Simulation summary

Formula  Symmetry  Case  Functional  Remark  Result
CrPd<sub>4</sub>  I4/m, no. 87  -  r²SCAN  not the ground state  magnetic moment 0.70 μB per atom
BaBF5  Pmn21  Si substituting for B, 1 in 4  GW (G0W0 from r2SCAN)  -  calculated gap between filled and empty levels 5.341 eV
ScAsSe  Pnma  (001) surface, 18.1 Å film  HSE  -  mean distance to the nearest neighbour 2.624 Å; distance between the film's outermost nuclei 17.27 Å; shortest distance between two atoms 2.494 Å
SrPdSb  P6<sub>3</sub>/mmc, no. 194  neutral Sb interstitial, 24-atom cell, chemical potentials of the pure elements  GGA-PBEsol  doubtful  formation energy 0.77 eV
Ba3AlO5  I4/mcm  -  HISS  -  density of states within about 0.4 eV of the Fermi level 0.552 states/eV per atom
Sc<sub>4</sub>FeCo<sub>3</sub>  I4/mmm, no. 139  -  PET-OMat-S (machine-learned potential)  -  bulk modulus 112 GPa
GdCr2Si2  I4/mmm  -  mBEEF  -  calculated band gap 0.00 eV
Hf<sub>2</sub>V<sub>3</sub>Rh  R-3m, no. 166  neutral vanadium vacancy, 24 atoms/cell  r2SCAN-L  -  density of states within about 0.4 eV of the Fermi level 1.060 states/eV per atom